Simulation summary

cupric arsenate (space group P-1, No. 2), at 600 K
functional: r2SCAN
median mean free path Λ of thermal energy carriers: 12 nm
median group velocity of heat-carrying phonons: 2.7 km/s
τ_median of heat-conducting phonons: 4.1 ps